r2SCAN+SOC gives a substitutional palladium impurity at the silver site (next to 8 Ag and 4 Al) in intermetallic Ag3Al (C2/c) (on 1 of 24 sublattice sites) (remark: doubtful: it includes the strain energy of another functional's geometry) a substitution energy of -0.96 eV.
r²SCAN predicts that Sn substituting for Mg in Mg3La4 (Cmmm) (1 in 12) has a substitution energy of -1.80 eV.